Computed values

Nb2Te (P4/nmm), sheet, 1 layer
functional: HSE06+D3(BJ)
calculated band gap: 0.0 eV

NbRh₂Al(110) surface (P4/mmm, no. 123), 4.1 Å thin film
functional: TM
E_vac − EF: 4.5 eV